Computed values

[rev-vdW-DF2] ordered SnS₀.₅Se₀.₅Te (P3m1): DOS within ~0.2 eV of EF = 0.558 states/eV per atom
[PBE+D3(BJ)] monoclinic InSe (C2/m), +2.25% uniaxial strain along [010]: volume per atom = 26.0 Å^3/atom
[PET-OMAD-S (machine-learned potential)] alpha-Br₃CsPb, [110], [001] shear strain component = +1.8%: lowest zone-centre optic mode frequency (negative when imaginary) = -27.26 1/cm
[PBEsol] CdZn3O4 (Amm2): Debye temperature (elastic) = 304.9 K
[rev-vdW-DF2] AgC12 (P6/mmm): lowest zone-centre optic mode frequency (negative when imaginary) = -30.66 1/cm
[PBEsol] ordered Hf₀.₇₅Zr₀.₂₅S₂ (Amm2): density ρ = 6.189 g/cm³, mean nearest-neighbor separation = 2.514 Å, a-axis lattice constant = 4.341 Å, lattice constant b = 8.664 Å, unit cell dimension c = 12.60 Å, mean distance between the S site and its first-shell neighbors = 2.702 Å
[GFN1-xTB (tight binding)] tetragonal PtS, +2% (001) biaxial strain, out-of-plane dimension fixed (remark: doubtful: it relaxed to a cell whose proportions differ from the given one's by over 8%): lowest zone-centre optic mode frequency (negative when imaginary) = 75.60 1/cm
[PBEsol] ordered AlSe₀.₅S₀.₅, free-standing 2D crystal, at the lattice parameters of Ga₂SeS: lowest zone-centre optic mode frequency (negative when imaginary) = 69.74 1/cm